* Tl2Cu(SeO3)2 (C2/m): r²SCAN+U+rVV10 electric field gradient (EFG) Vzz at selenium nuclei -35.0 ×10²¹ V/m², electric field gradient asymmetry η at the selenium nucleus 0.07